compound & theory & remark & result \\
\hline
reaction Al(EtCp)Cl2* → Al(EtCp)Cl* + Cl* on Al/Ir-terminated IrAl(110) & harmonic transition-state theory on optB88-vdW//rev-vdW-DF2 & the same calculation in rev-vdW-DF2 missed its lab check on barriers & log10 of the forward rate constant in s⁻¹ at 200 °C 8.2; log10 of the forward rate constant in s⁻¹ at 300 °C 9.0; log10 of the forward rate constant in s⁻¹ at 400 °C 9.6; log10 of the backward rate constant in site⁻¹ s⁻¹ at 300 °C and unit coverages 9.0; reactive sticking coefficient at 300 °C (log10) 0.0 \\
the reaction TaF* → Ta* + F* on N-terminated ε-TaN(10-11) & harmonic transition-state theory on rev-vdW-DF2 & this method missed its lab check on barriers & log10 of the forward rate constant in s⁻¹ at 200 °C -1.8; log10 of the forward rate constant in s⁻¹ at 300 °C 0.7; log10 of the forward rate constant in s⁻¹ at 400 °C 2.4; log10 of the backward rate constant in site⁻¹ s⁻¹ at 300 °C and unit coverages 6.6 \\
the reaction Mo(CH3C(CH2)(CH3)N)* → Mo* + CH3C(CH2)(CH3)N* on Mo/N-terminated β-Mo2N(001) & harmonic transition-state theory on r2SCAN+rVV10//rev-vdW-DF2 & the same calculation in rev-vdW-DF2 missed its lab check on barriers; the barrier may be too low, as DFT didn't follow the whole path & log10 of the forward rate constant in s⁻¹ at 200 °C 1.6; log10 of the forward rate constant in s⁻¹ at 300 °C 3.7; log10 of the forward rate constant in s⁻¹ at 400 °C 5.1; log10 of the backward rate constant in site⁻¹ s⁻¹ at 300 °C and unit coverages 7.0 \\
decomposition of chemisorbed or physisorbed CH3NH2 to surface-bound CH3NH and H on Al/Rh-terminated RhAl(110) & harmonic transition-state theory on r2SCAN+rVV10//rev-vdW-DF2 & the same calculation in rev-vdW-DF2 missed its lab check on barriers & log10 of the forward rate constant in s⁻¹ at 200 °C 2.8; log10 of the forward rate constant in s⁻¹ at 300 °C 4.5; log10 of the forward rate constant in s⁻¹ at 400 °C 5.8; log10 of the backward rate constant in site⁻¹ s⁻¹ at 300 °C and unit coverages 2.3; reactive sticking coefficient at 300 °C (log10) -2.5 \\
conversion of adsorbed Al(CH3)3Cl and adsorbed RuCl3 into adsorbed Al(CH3)2Cl and adsorbed Ru(CH3)Cl3 on Al-terminated RuAl(100) & harmonic transition-state theory on r2SCAN+rVV10//rev-vdW-DF2 & the same calculation in rev-vdW-DF2 missed its lab check on barriers; an adsorbate has partly split; a bond is so stretched that an adsorbate may be little more than its pieces; close to its periodic image, so may depend on the cell's size; the barrier may be far too high, as the path may not begin at the reactant's lowest pose; only an estimate, as no saddle converged & log10(k_f/s⁻¹) at 200 °C, per site at unit coverages 1.5; log10(k_f/s⁻¹) at 300 °C, per site at unit coverages 3.2; log10(k_f/s⁻¹) at 400 °C, per site at unit coverages 4.5 \\
elementary step SiHCl* → SiCl* + H* on the Ru/Si-terminated (110) surface of RuSi in the CsCl structure type & harmonic transition-state theory on optB88-vdW//rev-vdW-DF2 & the same calculation in rev-vdW-DF2 missed its lab check on barriers & log10 of the forward rate constant in s⁻¹ at 200 °C 9.3; log10 of the forward rate constant in s⁻¹ at 300 °C 10.0; log10 of the forward rate constant in s⁻¹ at 400 °C 10.5; log10 of the backward rate constant in site⁻¹ s⁻¹ at 300 °C and unit coverages 10.3 \\
CH2CHC(ads) → CHCHC(ads) + H(ads) on Si-terminated NiSi2(111) & harmonic transition-state theory on rev-vdW-DF2 & this method missed its lab check on barriers & log10 of the forward rate constant in s⁻¹ at 200 °C -0.6; log10 of the forward rate constant in s⁻¹ at 300 °C 1.8; log10 of the forward rate constant in s⁻¹ at 400 °C 3.4; log10 of the backward rate constant in site⁻¹ s⁻¹ at 300 °C and unit coverages 2.3 \\
surface reaction Al(C2H5)2* + ScBr3* ⟶ Al(C2H5)2Br* + ScBr2* on the Al/Sc-terminated Al3Sc(111) slab & harmonic transition-state theory on RPBE//rev-vdW-DF2 & - & log10(k_f/s⁻¹) at 200 °C, per site at unit coverages -1.4; log10(k_f/s⁻¹) at 300 °C, per site at unit coverages 1.0; log10(k_f/s⁻¹) at 400 °C, per site at unit coverages 2.7; log10 of the backward rate constant in site⁻¹ s⁻¹ at 300 °C and unit coverages 8.0 \\